Calculated properties

HSE06 ΔSCF on r2SCAN+rVV10 geometries predicts that a surface Ti atom (bonded to 5 O, and to N of the adsorbate; 0.8 Å below the adsorbate-free surface's top heavy atom) beside intact adsorbed N2O on clean anatase TiO2(101) surface (surface coverage 0.86 nm⁻²) (remark: its calibration, in a metal, may not carry over; less sure for a transition metal in a compound) has a Ti 2p3/2 core-level binding energy (CLBE, from the surface's pre-adsorption vacuum level, aligned to one measured peak) of 463.63 eV.